DFT results

- SrHfO₃ in #63: WC (remark: doubtful: it includes the strain energy of another functional's geometry) energy relative to the Pnma structure 6.07 meV/atom
- Ca₂SiO₄ in #164: DFT (PBEsol) energy relative to the Pnma structure 134.5 meV/atom
- hexagonal HgO: SevenNet-l3i5 (machine-learned potential) (remark: doubtful: it includes the strain energy of another functional's geometry) energy relative to the Pnma structure 4.54 meV/atom
- SrZrO3 in P4/mbm: DFT-LDA (remark: doubtful: it includes the strain energy of another functional's geometry) energy relative to the Pnma structure 22.57 meV/atom